Calculated properties

When a (100)-oriented surface of NiTi martensite (thickness t = 11.3 Å) is calculated with MGGAC, the workfunction is 3.18 eV.

We ran r2SCAN+SOC on a (10-10)-oriented surface of Ti3Ir2In3 (P-62m) (thickness t = 19.0 Å) and found that its workfunction is 4.17 eV.

When a (11-20)-oriented surface of Co2AgAl4 (R-3m) (thickness t = 4.2 Å) is calculated with MS0 (remark: doubtful), the workfunction is 4.39 eV.

We ran r2SCAN meta-GGA on a (010)-oriented surface of Y2Ni2Sn (Immm) (thickness t = 11.1 Å) and found that its workfunction is 3.82 eV.